DFT results

According to DFT (r2SCAN), tetragonal WP (space group I41md) has a lattice parameter a of 3.220 angstrom, a unit-cell parameter c of 11.17 angstrom, a volumetric mass density of 12.32 g/cm³ and a ⟨dNN⟩ of 2.456 angstrom. Experiment gives WP (MnP type, Pnma) a density of 12.06 g/cm³ (direct density measurement). At the DFT (r2SCAN) level, tetragonal YLuBi2 (space group P4/mmm) (lattice parameters set to YUBi2 values) shows a lowest zone-centre optic mode frequency (negative when imaginary) of 45.10 cm-1.